Simulation summary

| Crystal | Symmetry | System | Functional | Remark | Result |
|---|---|---|---|---|---|
| OH-covered a-InGaZnO4 with 6.9 OH sites per nm² | - | reaction O-H* + AlEt3 → O-AlEt2* + C2H6 (first ligand exchange), 1.16 nm² cell | rev-vdW-DF2//r2SCAN+rVV10 | r2SCAN+rVV10 missed its lab check on barriers; one patch of a glass that a learned potential made | transition-state energy above the adsorbed reactants 0.35 eV; E(TS) − E(separated reactants) -1.44 eV; ΔE‡_rev (adsorbed products → TS) 1.95 eV |
| dissociation of adsorbed CH3CH2CH2 into adsorbed CH3CHCH2 and H on the Si/Ti-terminated Ti5Si3(0001) surface | - | - | optB88-vdW//rev-vdW-DF2 | not checked against measurements; the program warned about an electronic state | reaction energy with each species adsorbed separately -0.68 eV |
| gallium monoarsenide | F-43m, cubic | ordered alloy with tin at a site fraction x = 1/8 on the gallium sublattice, neutral Ga7SnAs8 cell of symmetry F-43m, in tension along [111], other stresses relaxed | DFT (r2SCAN) | on a coarse k-mesh that may miss the band edges | bandgap between the highest occupied and lowest unoccupied states at the maximum of the r2SCAN stress–strain curve (zero if the guest species contributes free carriers) 0.00 eV |
| hydrogenated amorphous silicon, with 10% H (modelled as H12Si108) | - | reaction Si-Si + HCl → Si-Cl + H-Si of one molecule with one Si-Si bond, at one 2.33 Å bond picked for a low transition state, with the attacked Si bonded to 4 Si, and the leaving Si to 4 Si at angles of 89°, 111° and 134° to the bond | PBE0-D3(BJ) on r2SCAN+rVV10 geometries | a learned potential made the glass | computed zone-centre energy gap of the cell prior to the molecule's arrival 2.33 eV; computed zone-center band gap of the supercell with the intact molecule next to the reaction site 2.33 eV; computed E_LUMO − E_HOMO at Γ for the TS cell 2.33 eV; computed zone-center band gap of the reacted supercell 2.35 eV |
| 4H-carborundum | - | Y_Si, 4H polytype, quasi-cubic (k) Si site, neutral, 1 unpaired electron | hybrid DFT (HSE06) | rough, as its electronic state depends on the k-points | d_Y–C (2 nearest C) 2.19 Å; radial force constant kr between Y and each of its 2 nearest C neighbours 11.8 eV/Å²; d(Y–C) for the 3rd nearest C atom 2.21 Å; k_stretch(Y–C) for the 3rd nearest C 10.7 eV/Å²; 4th shortest Y–C interatomic distance 2.24 Å; bond-stretching force constant k between Y and its 4th closest C atom 10.1 eV/Å² |
| zircon (ZrSiO4) | - | Y_Zr–P_Si complex, charge +1, spin 1/2, about Cs symmetry, nucleus: P with 4 O at 1.53 to 1.54 Å, part of the defect, 5.29 Å from the atom with the most spin | DD-PBE0 on HSE06 geometries | - | net unpaired spin inside the atomic Voronoi polyhedron 0.000 electrons |
| the reaction N2H4* → 2 NH2* on Mo(321) precovered with 9.0 CO per nm² | - | 1.11 nm² cell | harmonic transition-state theory on optB88-vdW//rev-vdW-DF2 | the same calculation in rev-vdW-DF2 missed its lab check on clean surfaces' barriers; the layer has a lower arrangement that the search missed; counts from the reactant's rearranged layer; the search may have missed a lower arrangement of the layer; any barrier to entering the layer is left out | log10(reaction probability per collision from the gas) at 300 °C, site blocking by the layer ignored 0.0 |
| reaction Hf(cyclo[CCHCHCHCH])CpCl* → Hf(cyclo[CCHCHCHCH])Cl* + (Cp)* on Hf/N-terminated HfN(100) | - | - | harmonic transition-state theory on r2SCAN+rVV10//rev-vdW-DF2 | the same calculation in rev-vdW-DF2 missed its lab check on barriers | log10 of the forward rate constant in s⁻¹ at 200 °C 0.9; log10 of the forward rate constant in s⁻¹ at 300 °C 2.9; log10 of the forward rate constant in s⁻¹ at 400 °C 4.4; log10 kb (s⁻¹ per site, unit coverages) at 300 °C 3.4 |
| amorphous indium zinc oxide with an atomic In:Zn ratio of 2:1 | - | O atom (bonded to 4 In; 3.91 Å from the defect) at an O vacancy (charge 0; the missing O was bonded to 1 In and 2 Zn; nearest metals Zn at 1.7 Å, In at 1.8 Å, Zn at 2.4 Å, In at 3.5 Å and In at 3.5 Å) | HSE06 on r2SCAN geometries | such values missed their lab check; a learned potential made the glass; includes a lasting rearrangement of the glass; the sign means little, as η is near 1 | ¹⁷O C_Q 2.60 MHz |
| a free-standing (-111) film of 6 cation layers cut from monoclinic (P21/c) HfO2 | - | with 2 H2O taken up on each face, doped with 1 Al for Hf and 1 interstitial H per 44 Å² cell, dopants in the second cation layer | r2SCAN on r2SCAN+rVV10 geometries | not checked against measurements; sensitive to the arrangement of H | E_vac offset change vs. undoped film (dopant-side face − far face) -0.13 eV |
| the reaction Hf(CH3O)(MeCp)2(CH3)(g) + SiH3Cl(g) → HfSi(s) + 2 cyclo[C(CH2)CHCHCHCH](g) + HCHO(g) + 2 H2(g) + CH4(g) + HCl(g) | - | - | RPBE//rev-vdW-DF2 | this method missed its lab check, putting depositions too far uphill | reaction energy (electronic) 4.67 eV; ΔG_rxn (200 °C, each gas at 1 bar) 0.97 eV; ΔG_rxn (300 °C, each gas at 1 bar) 0.30 eV; ΔG_rxn (400 °C, each gas at 1 bar) -0.36 eV |
| wurtzite beryllium monoxide | P63mc, hexagonal | V_Be–Mg_Be complex, in the lowest form on its migration path | DFT (PBEsol) | a rival form or path lies close; not checked against measurements | lowest principal elastic dipole moment at charge -2 and EF = Ev (positive sign: defect expands the lattice) 7.4 eV; intermediate principal value of the elastic dipole tensor (positive = expansive) for charge state -2, Fermi level at the VBM 23.8 eV; elastic dipole tensor, max. principal value (q = -2, EF at VBM, > 0 for expansion) 23.9 eV |